Q: What does r²SCAN on r²SCAN+rVV10 geometries give for a C atom (bonded to 3 H and Ga; one of 3 alike) of intact adsorbed GaMe3 on OH/H-terminated AlN(10-10) (one OH on each top-layer Al, one H on each top-layer N) (coverage 1.08 × 10¹⁴ cm⁻²) (remark: the surface is metastable, as it has a lower form)?
A: The Bader charge of C (ground state) is -0.39 e, the Bader charge of C (with the core hole, counting its charge) is -1.22 e, the adsorbate's gain of Bader electrons with the core hole (which overstates the charge transfer) is 0.08 and the range of the initial-state C 1s shifts over the like atoms (highest less lowest) is 0.40 eV.

Q: What does r²SCAN on r²SCAN+rVV10 geometries give for a C atom (bonded to O and 2 C, and to O of the surface) of intact adsorbed hexafluoroacetylacetone (enol) on HfO2(001) (monoclinic, fluorinated, bridging F: 7.6 nm⁻²) (coverage 0.95 × 10¹⁴ cm⁻²) (remark: one of several forms of this termination; the surface is metastable, as it has a lower form; at best metastable, as a reacted form is lower)?
A: The Bader charge of C (ground state) is 1.05 e, the Bader charge of C (with the core hole, counting its charge) is -0.02 e and the adsorbate's gain of Bader electrons with the core hole (which overstates the charge transfer) is 0.56.

Q: What does r2SCAN give for the (Mg_B–C_N) defect complex in zinc-blende boron nitride (charge 0, atom: C with 3 B at 1.55 Å and 1 Mg at 1.91 Å, part of the defect)?
A: The Bader charge of C (ground state) is -1.83 e.

Task: estimate the r²SCAN on r²SCAN+rVV10 geometries result for a C atom (in C6H8Ir; bonded to H, 2 C and Ir; one of 4 alike) of the adsorbed product of the step O-H* + Ir(MeCp)(chd) → O-Ir(chd)* + MeCpH (chd = 1,3-cyclohexadiene) on α-cristobalite SiO2(101) slab with single (Q3) silanols at a coverage of 4.9 nm⁻² (coverage 0.61 × 10¹⁴ cm⁻²) (remark: the product may have lower forms).
Answer: Bader charge of C (ground state) -0.04 e, Bader charge of C (with the core hole, counting its charge) -1.08 e, adsorbate's gain of Bader electrons with the core hole (which overstates the charge transfer) 0.16 and range of the initial-state C 1s shifts over the like atoms (highest less lowest) 0.07 eV

Q: What does r²SCAN on r²SCAN+rVV10 geometries give for a C atom (in CH3; bonded to 3 H, and to Si of the surface) of reacted GaMe3 (split into C2H6Ga (on Ge) and CH3 (on Si)) on adsorbate-free (100) surface of Si0.5Ge0.5 with p(2×2)-ordered tilted dimers (coverage 0.82 × 10¹⁴ cm⁻²) (remark: one random arrangement of the alloy; other products may be lower)?
A: The Bader charge of C (ground state) is -0.73 e, the Bader charge of C (with the core hole, counting its charge) is -1.36 e and the adsorbate's gain of Bader electrons with the core hole (which overstates the charge transfer) is 0.23.

Q: What does r²SCAN on r²SCAN+rVV10 geometries give for a C atom (bonded to 3 H and Si; one of 3 alike) of intact adsorbed SiMe3(OMe) on Ge(100)-p(2×2) (clean, buckled dimers) (coverage 0.78 × 10¹⁴ cm⁻²)?
A: The Bader charge of C (ground state) is -0.80 e, the Bader charge of C (with the core hole, counting its charge) is -1.45 e, the adsorbate's gain of Bader electrons with the core hole (which overstates the charge transfer) is 0.14 and the range of the initial-state C 1s shifts over the like atoms (highest less lowest) is 0.28 eV.

Q: What does r²SCAN on r²SCAN+rVV10 geometries give for a C atom (bonded to 3 H and Pt; C-Pt 2.14 Å) of intact adsorbed Pt(MeCp)Me3 on (2×2)-O/Ru(0001) (0.25 ML, hcp hollow) (coverage 0.99 × 10¹⁴ cm⁻²) (remark: partly dissociated, with a bond stretched by over 18%)?
A: The Bader charge of C (ground state) is -0.18 e, the Bader charge of C (with the core hole, counting its charge) is -1.04 e and the adsorbate's gain of Bader electrons with the core hole (which overstates the charge transfer) is 0.71.

Task: estimate the r²SCAN on r²SCAN+rVV10 geometries result for a C atom (bonded to N and 3 C; one of 2 alike) of intact adsorbed SiH2(NHtBu)2 on bare TiSi2 (001) substrate (C54 phase) (coverage 0.64 × 10¹⁴ cm⁻²) (remark: the thin slab distorts; the surface is metastable, as it has a lower form; at best metastable, as a reacted form is lower; the hole is probably overscreened in this small cell).
Answer: Bader charge of C (with the core hole, counting its charge) -0.65 e and adsorbate's gain of Bader electrons with the core hole (which overstates the charge transfer) 0.49